Simulation summary

underdense amorphous InGaZnO<sub>4</sub> of density 4.75 g/cm³, O atom (bonded to 2 In, 1 Ga and 1 Zn at 1.85 to 2.47 Å), sample 1, generated by quenching, no defect introduced by LAK on r²SCAN geometries (remark: such values missed their lab check; a learned potential made the glass) -> ¹⁷O C_Q -2.98 MHz